First-principles data

We ran PET-MAD-S 1.6 (machine-learned potential) on Ag3 Mg1 Zn3 (space group P6₃/m, No. 176) (remark: without LO-TO splitting) and found that its maximum zone-center phonon frequency (no LO-TO splitting) is 239 cm⁻¹.

When a neutral aluminum vacancy defect (Vac_Al) (site 2 of 7) in Al7 As6 Sb1 (space group R3m, No. 160) (42-atom cell, from the pure elements) is calculated with PBEsol, the defect formation enthalpy ΔHf is 2.5 eV.

When a (100)-oriented Mo2 Pt5 Rh2 surface (space group C2/m, No. 12) (8.2 Å film) is calculated with LDA, the E_vac − EF is 5.1 eV.

When Sc6As5Te (space group C2/m) is calculated with r²SCAN+D3(BJ), the DOS within ~0.4 eV of EF is 0.218 states/eV per atom.

When the (001) surface of Zr4In2N (space group I41/amd) (13.8 Å film) is calculated with PBEsol, the DOS within ~0.2 eV of EF is 0.676 states/eV per atom.

We ran BLYP on the (110) surface of OsRuP4 (space group P2/m) (5.0 Å film) and found that its ionization potential (IP) is 4.3 eV.

We ran PET-OMat-S (machine-learned potential) on tin replacing gallium (Sn_Ga) (site 1 of 5) in As4 Ga5 In1 P2 (space group Pmm2, No. 25) (1 in 10) and found that its ΔE_sub is 1.1 eV.

We ran r²SCAN on Fe4 Ge2 Yb1 (space group P4₂/mnm, No. 136) (remark: doubtful: it includes the strain energy of another functional's geometry) and found that its ΔHf is -0.1 eV atom⁻¹.

We ran HSE06 on a (010)-oriented Ge1 Ni1 Ta1 surface (space group Pnma, No. 62) (3.7 Å film) (remark: doubtful: it includes the strain energy of another functional's geometry) and found that its specific surface energy is 2.1 J/m2.

When Br substituting for Te in Pd5Ag2Te (space group I4mm) (1 in 4) is calculated with HSE06, the DOS within ~0.4 eV of EF is 0.312 states/eV per atom.

When Lu1 O4 Ta1 (space group P2₁/c, No. 14) is calculated with B3LYP, the computed widest DOS gap near the Fermi level EF is 5.736 eV and the computed energy separation between the highest filled and lowest empty states is 5.736 eV.

When a (001)-oriented Au1 Ba4 Pd1 surface (space group C2/c, No. 15) (12.7 Å film) is calculated with HISS, the DOS within ~0.2 eV of EF is 0.763 states/eV per atom.